- FeCu2Al4 (space group R-3m), (10-11) surface, 10.5 Å film: PBEsol+DMFT largest screened d-shell local moment in the paramagnetic phase 0.422 Bohr magnetons, maximum short-time (τ = 0) d-shell moment 1.721 Bohr magnetons, mass enhancement m*/m 1.332
- MnKSbI₆ (space group P312): PBEsol+DMFT largest screened d-shell local moment in the paramagnetic phase 4.847 Bohr magnetons, maximum short-time (τ = 0) d-shell moment 4.862 Bohr magnetons
- L21 Co₂FeGe, substitutional Cd impurity at the Ge site (Cd(Ge)), substitution level 1/8: PBEsol+DMFT largest screened d-shell local moment in the paramagnetic phase 2.579 Bohr magnetons, maximum short-time (τ = 0) d-shell moment 2.764 Bohr magnetons
- D019 Co₃Mo (space group P6₃/mmc), substitutional Re impurity at the Mo site (Re(Mo)), substitution level 1/6: PBEsol+DMFT largest screened d-shell local moment in the paramagnetic phase 0.240 Bohr magnetons, maximum short-time (τ = 0) d-shell moment 1.765 Bohr magnetons
- V₂OH₄ (space group C2/m): PBEsol+DMFT largest screened d-shell local moment in the paramagnetic phase 0.471 Bohr magnetons, maximum short-time (τ = 0) d-shell moment 1.872 Bohr magnetons, mass enhancement m*/m 1.598
- PtMnGe (space group P6̄m2): PBEsol+DMFT largest screened d-shell local moment in the paramagnetic phase 3.507 Bohr magnetons, maximum short-time (τ = 0) d-shell moment 3.668 Bohr magnetons
- MnCo3Ni4Al8 (space group I4/mmm): PBEsol+DMFT largest screened d-shell local moment in the paramagnetic phase 0.373 Bohr magnetons, maximum short-time (τ = 0) d-shell moment 1.828 Bohr magnetons, mass enhancement m*/m 1.387
- ZnCuBa₂O₄ (space group P4/mmm): PBEsol+DMFT largest screened d-shell local moment in the paramagnetic phase 0.550 Bohr magnetons, maximum short-time (τ = 0) d-shell moment 0.871 Bohr magnetons
- Sn₂V₄Nb₃ (space group P3̄m1): PBEsol+DMFT largest screened d-shell local moment in the paramagnetic phase 0.545 Bohr magnetons, maximum short-time (τ = 0) d-shell moment 2.028 Bohr magnetons
- Ga₂Mn₂Cu₂Se₅S (space group P1): PBEsol+DMFT (remark: not the ground state) largest screened d-shell local moment in the paramagnetic phase 4.759 Bohr magnetons, maximum short-time (τ = 0) d-shell moment 4.785 Bohr magnetons
- Zn₂Rh₂Mg (space group P4/mbm), (100) facet, 3.4 Å thick film: PBEsol+DMFT largest screened d-shell local moment in the paramagnetic phase 0.063 Bohr magnetons, maximum short-time (τ = 0) d-shell moment 0.964 Bohr magnetons, mass enhancement m*/m 1.150
- V2MoFe (space group P4/mmm), Cu substituting for Fe, 1 in 8: PBEsol+DMFT largest screened d-shell local moment in the paramagnetic phase 0.442 Bohr magnetons, maximum short-time (τ = 0) d-shell moment 1.855 Bohr magnetons